First-principles data

At the HSE level, KHgRuCl6 (P312) shows a magnitude of the largest Ru magnetic moment within atomic spheres of 0.76 μ_B. At the HSE level, WNiDyNaO₆ (P2₁) (remark: 4f moments left out) shows a magnitude of the largest Ni magnetic moment within atomic spheres of 1.72 μ_B.